DFT results

LDA run on Cd2 Mg4 Se5 Te1 (space group P1) finished: mean electron mass = 0.15 m_e
PBEsol run on La2Hf2O7 (space group C2/m) finished: mean electron mass = 0.52 m_e
EV93 run on Cd2 Hg1 Se2 Te1 (space group Cm) finished: mean electron mass = 0.06 m_e
LDA run on Br5 K2 P1 (space group C2) (remark: doubtful) finished: mean electron mass = 0.85 m_e
r²SCAN+D3(BJ)+SOC run on Br4 Fr1 K3 (space group Cmmm) finished: mean electron mass = 0.38 m_e
r2SCAN run on Ba2 O6 Sc1 Ta1 (space group P4/mmm) finished: mean electron mass = 0.63 m_e
mBJ+SOC run on Li1 Na1 Te2 Zn1 (space group P3m1) finished: mean electron mass = 0.20 m_e
HSE06 run on Ba2 Fe1 H6 (space group Fm-3m) finished: mean electron mass = 1.26 m_e
PBEsol+D3 run on C1 N4 Si3 (space group Pm) finished: mean electron mass = 0.50 m_e
HSE06 run on Ni1 O6 Se1 Sr1 (space group P312) finished: mean electron mass = 2.23 m_e
PBEsol run on ordered Mg0.25Cd0.5Zn0.25Se (space group Pmm2) finished: mean electron mass = 0.10 m_e
LDA run on Ca3SnTe4 (space group Pm-3m) finished: mean electron mass = 0.08 m_e
r2SCAN run on Hf1 N2 Zn1 (space group I4_1/amd) finished: mean electron mass = 0.39 m_e
TASK run on ordered Mg0.25Cd0.5Hg0.25O (space group Cmmm) finished: mean electron mass = 0.21 m_e
PBEsol run on Cu1 In1 S4 Si1 (space group I-4) finished: mean electron mass = 0.26 m_e
r2SCAN run on Ca2GeO4 (dicalcium germanate) (space group Ama2) finished: mean electron mass = 0.44 m_e
HLE17 run on MgTl2SeSTe2 (space group P1) finished: mean electron mass = 0.18 m_e
r²SCAN+rVV10 run on Al1 Ga1 Ge1 O4 (space group Cc) (remark: doubtful) finished: mean electron mass = 1.19 m_e
optPBE-vdW run on ordered Ba0.5Sr0.5WO4 (space group I-4) (remark: doubtful) finished: mean electron mass = 2.18 m_e
PBEsol run on CaGa2S2Se2 (space group Cccm) finished: mean electron mass = 0.43 m_e
r²SCAN+D3(BJ)-ATM run on Ba3 Br1 Cl5 (space group Amm2) finished: mean electron mass = 0.62 m_e
r2SCAN run on Ba1 Bi1 Li1 (space group P6_3/mmc) finished: mean electron mass = 0.36 m_e
rVV10 run on ordered W0.5Mo0.5S0.5Se1.5 (space group Pmn2_1) (remark: doubtful) finished: mean electron mass = 0.58 m_e
PBEsol run on ordered Sr0.2Ca0.8S (space group C2/m) (remark: doubtful) finished: mean electron mass = 0.40 m_e